Computed values

According to transition-state theory on ωB97M-V//r²SCAN+rVV10, the reaction SiH2Cl* + H* → SiH2* + HCl(g) (elimination from an adsorbed fragment; the group's Cl leaves with the other site's H, and its Si atom bonds to that site) at an atom of a step's edge and a top atom bonded to it (C-SiH2Cl and Si-H) on stepped 4H-SiC(0001) surface with bilayer steps, H-terminated except at the reaction site (2.62 nm² surface cell) (remark: not checked against measurements) has a decadic logarithm of the kinetic constant in 1/s from the starting configuration of the reaction path at 1100 °C of 2.7, a decadic logarithm of the kinetic constant in 1/s from the starting configuration of the reaction path at 1350 °C of 4.5 and a decadic logarithm of the kinetic constant in 1/s from the starting configuration of the reaction path at 1600 °C of 5.8.
At the transition-state theory on ωB97M-V//r²SCAN+rVV10 with a CCSD(T) cluster correction level, the reaction SiHCl3(g) + H* → SiHCl2* + HCl(g) (exchange with a surface group; the two bonds swap partners) at a surface Ge atom next to Si on Si(001)-2x1:H (2.36 nm² surface cell) (remark: not checked against measurements) shows a log10 k_ads→TS (k in s⁻¹) at 800 °C of 3.6.
According to transition-state theory on r²SCAN+rVV10, the reaction Si3H8(g) → Si2H5* + SiH3* (dissociative adsorption) at the two atoms of the upper terrace's last dimer (bare Si and bare Si) on 2×1-reconstructed Si(001) with rebonded SB steps, otherwise H-terminated (4.73 nm² surface cell) (remark: this method missed its lab check on barriers) has a log10 k_ads→TS (k in s⁻¹) at 800 °C of 9.9 and a log10 k_ads→TS (k in s⁻¹) at 1000 °C of 10.3.
At the transition-state theory on ωB97M-V//r²SCAN+rVV10 level, the etch step *OH + *OH → *O + H2O(g) (H2O forming from OH and a neighbouring OH; once the site has reacted with 2 HBr) on adsorbate-free amorphous HfO2 (1.19 nm² surface cell) (remark: not checked against measurements; one patch of a glass that a learned potential made; the initial surface may have a lower form; the products lie above the transition state) shows a log10[k(25 °C)/s⁻¹] for crossing the barrier of -10.1, a log10[k(250 °C)/s⁻¹] for crossing the barrier of -0.2 and a log10[k(600 °C)/s⁻¹] for crossing the barrier of 5.1.